With r²SCAN+rVV10, we obtain for the reaction H2Se(g) → SeH* + H* (dissociative adsorption; SeH goes to the In atom and H to the P atom) at the two atoms of one dimer (bare In and bare P) on clean InP(001)-2×4 with mixed dimers (2.77 nm² cell) a change in the supercell dipole moment along the outward surface normal from the pre-reaction surface to the TS of 0.05 e Å and a change in the supercell's outward dipole moment upon forming the adsorbed products from the surface before the step of -0.38 e Å.